Calculated properties

Formula	Space group	System	Functional	Remark	Result
a Si vacancy with added H near the interface of nitrided SiO2 on 4H-SiC(11-20)	-	2.2 Å into the 4H-SiC from interface 1	HSE06	one site in one model; this method missed its lab check	isotropic C1̄3 hyperfine coupling of the atom with the largest spin density, charge state -2 110.5 MHz
perovskite BaTiO₃ with 4 K on the Ba site and 4 Ta on the Ti site in 8 formula units	-	one SQS supercell, zero stress, Cc symmetry, a_pc ≤ b_pc ≤ c_pc	LDA	the same calculation in PBEsol on the r2SCAN+rVV10 structure missed its lab check	high-frequency dielectric constant along a 5.76; ε^∞_bb 5.65; cc component of the high-frequency dielectric tensor ε_∞ 5.65
Pt diffusion along the coincidence interface of Cu(111) with β-Si3N4(0001)	-	matched at 9:1 surface cells, rotated by 0°, Si3N4 strained by -0.3% and -0.3%	PBEsol	the same calculation in r2SCAN missed its lab check; an idealized interface; may depend on the cell's width	diffusion barrier of the Pt interstitial or interstitialcy along [1̄01] 2.83 eV; diffusion barrier of the Pt interstitial or interstitialcy along [12̄1] 2.83 eV
baddeleyite (zirconium oxide)	-	N-C pair (N_O–C_O), charge +2, spin 1/2, on the O site with 3 Zr at a mean 2.09 Å and the O site with 3 Zr at a mean 2.09 Å, about C1 symmetry, nucleus: Zr with 5 O at 2.06 to 2.18 Å, 1 N at 2.28 Å and 1 C at 2.29 Å, 2.29 Å from the atom with the most spin	HSE06	hardly checked against measurements for such a metal; much of the isotropic part may be the PAW potential's error; the isotropic part is numerically unsure by about 3 MHz; the orbital term is left out, and may be large; the isotropic part lacks core polarization	A(⁹¹Zr) principal value (smallest in magnitude) -6.84 MHz; zirconium-91 principal hyperfine coupling (intermediate in magnitude) 35.7 MHz; zirconium-91 principal hyperfine coupling (largest in magnitude) 50.4 MHz
reaction Ru(C2H5)Cp(CO)2* → Ru(C2H5)(CO)2* + (Cp)* on Ru(0001) precovered with 10.1 O per nm²	-	periodic surface cell of 1.59 square nanometres	optB88-vdW//rev-vdW-DF2	the same calculation in rev-vdW-DF2 missed its lab check on clean surfaces' barriers; a lower path may have been missed; DFT didn't follow the whole path	activation energy from the adsorbed reactant 1.50 eV; transition-state level on the energy profile, with the gas-phase reactant as zero 0.27 eV
amorphous In-Zn oxide (In:Zn = 1:3)	-	Zn atom (bonded to 4 O; 3.84 Å from the defect) at an O vacancy (charge 0; the missing O was bonded to 1 In and 3 Zn; nearest metals In at 1.7 Å, Zn at 1.8 Å, Zn at 2.1 Å, Zn at 2.5 Å and In at 3.3 Å)	HSE06 on r²SCAN geometries	such values missed their lab check; a learned potential made the glass; it may ionize in a larger cell	C_Q (e²qQ/h) of ⁶⁷Zn 11.8 MHz
monoclinic hafnium dioxide	-	Cu-Sn pair (Cuᵢ–Sn_Hf), charge +1, atom: Sn with 7 O at 2.05 to 2.54 Å and 1 Cu at 2.54 Å, part of the defect	r²SCAN ΔSCF	such values missed their lab check, which had only other elements	Sn 3d core-level binding energy shift relative to substitutional Sn on the Hf site in charge state 0 0.25 eV; initial-state component of the Sn 3d XPS chemical shift, referenced to tin substituting for hafnium in the 0 charge state 0.31 eV; final-state relaxation contribution to the Sn 3d BE shift (reference: Sn on the Hf sublattice at charge 0) -0.06 eV
α-AlF3(11-20)	-	reaction Al* + 3 F* + 3 SiI4(g) → Al vacancy + AlI3(g) + 3 SiFI3(g) at a top Al atom (originally bonded to 5 F), 1.39 nm² cell	HSE06-D3(BJ)//r²SCAN+rVV10	r2SCAN+rVV10 missed its lab check on which materials etch	overall reaction energy per atom removed 3.35 eV
sapphire (aluminium oxide)	-	O-Hf pair (Oᵢ–Hf_Al), charge 0, spin 1/2, about C1 symmetry, nucleus: O with 2 O at 1.88 to 2.12 Å, 2 Al at 1.89 to 1.91 Å and 1 Hf at 2.08 Å, part of the defect, 1.88 Å from the atom with the most spin	r²SCAN on HSE06 geometries	this charge is never the stable one	¹⁷O NQCC -6.01 MHz; net spin within the atom's Voronoi cell 0.398 electrons
Ar at the Σ19 (116)[1-10] symmetric tilt grain boundary in bcc Mo	-	one solute atom per 0.61 nm²	r2SCAN	not checked against measurements	solute energy at the most stable free-surface site on either side of the fracture, relative to substitutional solution in bulk Mo (negative = segregates) -8.60 eV
Bi₃SbTe₆	R3̄m	Ge-for-Te substitution (Ge_Te), ordered alloy, 6c site, 3 Bi neighbours at a mean 3.07 Å, most favourable growth conditions, Δμ_Ge = 0 eV and Δμ_Te = -0.22 eV relative to the elements	r²SCAN+rVV10 with HSE06 band edges	not checked against measurements	energy of defect formation with the Fermi level at the gap centre 1.48 eV
HfSiO₄ (hafnium orthosilicate)	I4₁/amd	La-for-Hf substitution (La_Hf), total magnetization (μB): 1 for q = 0, 0 for q = -1	DD-r²SCAN	-	ΔQ in the one-dimensional configuration coordinate diagram (0/-1) 3.82 amu^½ Å; max. atomic displacement, 0/-1 0.41 Å
reaction 5 TiCpCl3(g) + 31/4 Si3H8(g) → Ti5Si3(s) + 5 cyclo[CH(SiH3)CHCHCHCH](g) + 15/2 SiCl2(g) + 8 H2(g) + 31/4 SiH4(g)	-	-	r²SCAN+rVV10//rev-vdW-DF2	this method missed its lab check, putting depositions too far uphill	ZPE-uncorrected reaction energy (electronic energies only) 17.99 eV; Gibbs reaction energy at 200 °C, all gases at 1 bar each 8.30 eV; Gibbs reaction energy at 300 °C, all gases at 1 bar each 6.51 eV; Gibbs reaction energy at 400 °C, all gases at 1 bar each 4.75 eV
amorphous InGaZnO4 with 6.9 OH per nm²	-	Pt atom (bonded to 4 C, and to 2 O of the surface) of intact adsorbed Pt(MeCp)Me3, coverage 0.86 per nm²	r²SCAN ΔSCF on r²SCAN+rVV10 geometries	its lab check passed, but had no case like this; one small patch, and a learned potential made the glass; the surface is metastable, as it has a lower form; partly dissociated, with a bond stretched by over 18%; its calibration, in a metal, may not carry over; a bond of the surface opens; less sure for a transition metal in a compound	binding energy E_b of the platinum 4f7/2 level with respect to the vacuum level of the surface without adsorbates (calibrated to one measured line) 78.30 eV
W	Im-3m	randomly placed Rh atoms on W sites, 3.0 per 100 lattice sites	PBEsol	-	density 19.5 g/cm^3; ΔV/V_0 vs. the defect-free crystal with equal site count (uncertainty ≥ 0.5 percentage points) -0.3 %
diamond cubic silicon	Fd3̄m	S-In pair (S_Si–In_Si), charge 0, spin 1/2, about C3v symmetry, nucleus: Si with 4 Si at 2.35 to 2.36 Å, 5.86 Å from the atom with the most spin, mean of 3 alike	DD-PBE0 on HSE06 geometries	probably depends on the cell's size; the isotropic part lacks core polarization	isotropic hyperfine constant a(²⁹Si) -16.9 MHz; axial component b of the ²⁹Si hyperfine tensor (A∥ = a + 2b) -0.29 MHz
amorphous In-Ga-O with In:Ga = 3:1	-	In atom (bonded to 5 O; 3.28 Å from the defect) at an O vacancy holding one H (charge +1; as H on metal; the missing O was bonded to 4 In; nearest metals In at 2.0 Å, In at 2.2 Å, In at 2.4 Å, In at 2.6 Å and In at 3.3 Å)	r2SCAN	not checked against measurements; a learned potential made the glass; without the cell's charged background, about 0.2 eV higher per unit of positive charge; with the core hole its sign may differ	initial-state indium 1s core-electron binding energy minus its mean value in the film without defects 0.34 eV; In 1s binding energy shift in the initial-state approximation, relative to the same atom without the defect 0.16 eV
tetragonal strontium titanium oxide	I4/mcm	Cr-for-Ti substitution (Cr_Ti), total magnetization (μB): 2 for q = 0, 3 for q = -1	HSE06 + one-dimensional multiphonon theory	the carrier changes its orbital on the way; depends on the cell's size; may include a distortion of the host itself; such values missed their lab check badly, and real capture can be far faster	direct nonradiative multiphonon electron capture cross section at T = 300 K, initial charge state 0 2.5e-17 cm²; direct nonradiative multiphonon electron capture cross section at T = 150 K, initial charge state 0 1.7e-17 cm²; direct nonradiative multiphonon electron capture cross section at T = 450 K, initial charge state 0 4.2e-17 cm²; C_n (300 K, direct multiphonon capture, defect charge q = 0 before capture) 2.9e-10 cm³/s; local Arrhenius activation energy of the electron-capture cross-section σ_n at about 300 K, trap charge 0 before capture 0.03 eV
beta-gallia	C2/m	vacancy-S pair (V_O–S_O), charge +1, spin 1/2, on the O site with 3 Ga at a mean 1.91 Å and the O site with 3 Ga at a mean 1.91 Å, about C1 symmetry, nucleus: O with 4 Ga at 1.92 to 2.08 Å, 4.23 Å from the atom with the most spin	HSE06	this charge is never the stable one	¹⁷O HFC principal value A_ii (lowest in magnitude) -26.3 MHz; intermediate-magnitude principal value of the ¹⁷O hyperfine tensor -26.8 MHz; ¹⁷O HFC principal value A_ii (greatest in magnitude) -36.2 MHz; core spin-polarisation contribution to A_iso(¹⁷O) 1.89 MHz
Si dangling bond (back-bonded to two Ge and one O) near the HfO₂/SiO₂/Si₀.₇₅Ge₀.₂₅(001) interface with Si₀.₇₅Ge₀.₂₅ strained to Si	-	0.4 Å into the Si0.75Ge0.25 from interface 4, the lower (001) face of Si0.75Ge0.25 against SiO2, total charge 0, reaction: Si• + HF → Si-F + H	RPBE	one path at one site in one model; the released atom ends up bonded, not free; an end point may not be fully relaxed; more than one step, with one saddle converged; not checked against measurements	TS energy referenced to the separated reactants, neutral dangling bond and gas-phase HF 0.88 eV
reaction Rh(MeCp)(chd)* + H* → Rh(chd)* + MeCpH* on Rh(111) precovered with 10.2 H per nm²	-	1.57 nm² cell, MeCpH: 1-methylcyclopentadiene, chd: 1,3-cyclohexadiene	harmonic transition-state theory on optB88-vdW//rev-vdW-DF2	the same calculation in rev-vdW-DF2 missed its lab check on clean surfaces' barriers; the path may rise further; the barrier may be too low, as DFT didn't follow the whole path; only an estimate, as no saddle converged; may be too fast, as any rise to the separated fragments isn't counted	log10 of the forward rate constant in s⁻¹ at 200 °C, per site at unit coverages 6.4; log10 of the forward rate constant in s⁻¹ at 300 °C, per site at unit coverages 7.5; log10 of the forward rate constant in s⁻¹ at 400 °C, per site at unit coverages 8.2
CH₃N(CH₂)NH adsorbed on the Pt(111) surface	-	-	rev-vdW-DF2	-	closest C(ads)–Pt(surf) contact 2.07 Å; closest N(ads)–Pt(surf) contact 2.07 Å; largest C-N bond length inside the adsorbate 1.50 Å; d(N–N) in the adsorbate 1.46 Å
a-Y₂O₃	-	reaction Y-O + H2 → Y-H + H-O of one molecule with one Y-O bond, at a 2.28 Å bond chosen for low product energy, attacked Y: 6 O, leaving O: 4 Y at 89°, 100° and 134° to the bond	PBE0-D3(BJ) on r²SCAN+rVV10 geometries	a learned potential made the glass; the attacked bond doesn't fully break	theoretical supercell bandgap at the Γ point in the transition state 6.19 eV; theoretical E_g (supercell, Γ, product state) 5.96 eV
Al (aluminum)	Fm3̄m	tin atoms randomly occupying aluminum lattice sites, defect-to-lattice-site ratio 25.0:100, frozen ions, orientationally averaged	LDA + Kubo-Greenwood on PBEsol geometries	the lattice partly rebuilt itself on relaxing; a cell changed shape, which a film might not allow	ρ_res 18.0 μΩ-cm; residual resistivity per unit defect concentration 0.72 μΩ cm per % of sites
(101)-oriented alpha-cristobalite SiO₂ with 4.9 Q3 Si-OH surface sites per nm²	-	band of the C-C stretch of CH3 bonded to C (mixed with the rock of CH3 bonded to C; one mode per cell) at the reacting site before the step O-Ru(EtCp)* + N2H4 → O-Ru(NHNH2)* + EtCpH (earlier: Ru(EtCp)(dmpd) binds at O-H and loses dmpd as Hdmpd; dmpd = 2,4-dimethylpentadienyl), slab model with a cell area of 1.6 nm²	PBEsol	such values missed their lab check in r2SCAN+rVV10; another conformer than in r2SCAN+rVV10	band position (harmonic approximation) 963 1/cm
amorphous mixed oxide of indium, gallium and zinc in the atomic proportions 5:1:6	-	In atom (bonded to 5 O at 2.03 to 2.52 Å), defect-free, melt-quenched sample 7	r2SCAN	such values missed their lab check, which had only other elements; a learned potential made the glass	C_Q(¹¹⁵In) 249 MHz; quadrupole asymmetry parameter η 0.62
rock-salt MgO with 2 Sc for Mg and 2 Li for Mg in 16 formula units	-	lowest arrangement found, stress-free, space group C2/m, pseudocubic axes a ≤ b ≤ c, single domain at 0 K and fixed strain	LDA	the same calculation in r2SCAN+rVV10 missed its lab check; r2SCAN+rVV10 misses the rise in permittivity seen in real (Be,Mg)O films	mean zero-frequency dielectric permittivity ε(0) 11.8; static ε_r (E ∥ a) 11.3; static permittivity ε_b 12.0; static permittivity parallel to the c axis 12.0
dissociation step *CH₃N(C)CHCO → *CH₃N(C)CH + *CO on the (0001) facet of Co	-	-	harmonic transition-state theory on RPBE//rev-vdW-DF2	-	lg(k_fwd/s⁻¹) at 200 °C 5.9; lg(k_fwd/s⁻¹) at 300 °C 7.2; lg(k_fwd/s⁻¹) at 400 °C 8.1; log10 k_b (s⁻¹ per site, unit coverages) at 300 °C 5.5
anatase polymorph of TiO₂ with substitution of 1 Ti by P and 1 O by N in every 16 formula units	-	energetically preferred among sampled configurations, mechanically free, P1 structure	r²SCAN+rVV10	not checked against measurements	lattice constant along the shortest axis 3.738 Å; intermediate lattice parameter 3.799 Å; longest unit-cell edge 9.613 Å; V_f.u. 34.12 Å^3; greatest distance of any atom from its ideal site 0.62 Å
wurtzite zinc(II) oxide	P6₃mc	Pt-for-Zn substitution (Pt_Zn), charge state -1, 1 unpaired electron, off-centre Pt, no phonon scattering by free carriers, averaged over crystal directions	r²SCAN + T-matrix and Boltzmann transport	this method missed its lab check on dopants that give free carriers; the defect's scattering is probably a little low; leaves out scattering by the defect's spin or reorientation	defect concentration for a 10% reduction in lattice thermal conductivity at 300 K 4e+18 cm^-3; defect concentration for a 50% reduction in lattice thermal conductivity at 300 K 6.2e+19 cm^-3
Ti substituting for Ni at the coincidence interface of NiAl(110) with N-terminated wurtzite AlN(000-1)	-	most stable site, one solute atom per 0.93 nm², matched at 8:11 surface cells, rotated by 12.4°, AlN strained by 3.7% and -2.7%	r2SCAN	an idealized interface, with no sites tried inside the AlN	distance from the Ti solute to the nearest Ni atom 2.40 Å; distance from the Ti solute to the nearest Al atom 2.65 Å; q_Bader of the Ti solute 1.34 e; Hirshfeld magnetic moment of the titanium solute 0.00 μB; site volume of the Ti solute from Voronoi tessellation 12.2 Å^3
pristine In₀.₅Ga₀.₅As(110)	-	O atom (bonded to H and O, and to Ga of the surface) of intact adsorbed H2O2, areal coverage of 0.69 per square nanometer	PBEsol ΔSCF on r²SCAN+rVV10 geometries	its lab check passed, but had no case like this; the alloy is an ordered stand-in; at best metastable, as a reacted form is lower; less sure, as electrons probably drifted into a level that the hole pulls down	binding energy E_b of the oxygen 1s level with respect to the vacuum level of the surface without adsorbates (calibrated to one measured line) 538.49 eV